DFT results

uncovered (110) face of tantalum, surface Ta atom (bonded to 10 Ta, and to Cl and W of the adsorbate; 0.2 Å above the adsorbate-free surface's top heavy atom) beside reacted WCl5 (split into ClW (on Ta) and 4 × Cl (on Ta)), adsorbate coverage of 0.81 per nm² / r2SCAN+rVV10 (remark: other products may be lower) / shortest Ta–Ta bond: 2.89 Å / longest Ta–Ta bond length: 3.42 Å / Ta–Cl bond length to the adsorbate: 2.66 Å / Ta–W bond length to the adsorbate: 2.70 Å